Calculated properties

Crystal; System; Theory; Remark; Quadrupole coupling C_Q of ¹⁷O [MHz]
low-density amorphous InGaZnO4 (5.53 g/cm³); O atom (bonded to 2 In and 1 Ga at 1.81 to 2.23 Å), defect-free, quenched sample 5; HSE06 on r²SCAN geometries; "such values missed their lab check; a learned potential made the glass"; 5.60